Computed values

AB-type thermal ALD process for Ir on Ir(111) (A = Ir(C2H4)2(acac), B = CH3CH2OH), doses: 10 Pa for 2 s then 100 Pa for 10 s, with 5 s purges, acac: acetylacetonate
functional: a mean-field microkinetic model on RPBE//rev-vdW-DF2 (worse than guessing on published processes)
remark: this model missed its lab check; the model has no sink for the precursor's carbon, so any that stays limits growth; no growth of Ir, with solid C favoured; that may be false, as this functional puts deposition too far uphill
net growth per cycle (GPC) of Ir at 400 °C: 0.00 atoms/nm²